At the N12 level, Ba2ZnAsBi (space group P21/m) (remark: doubtful: it includes the strain energy of another functional's geometry) shows a heat of formation of -0.69 eV per atom. According to r2SCAN+rVV10, monoclinic VFeCo4B8 (space group C2/m) (remark: doubtful: it includes the strain energy of another functional's geometry) has a heat of formation of -0.35 eV per atom.